Within GGA-PBEsol, the neutral manganese vacancy (VMn) in MnZrO3 (R3c, rhombohedral) (40-atom cell, from the pure elements) (remark: doubtful: two programs disagree under PBEsol) is found to have a formation energy of 0.58 eV.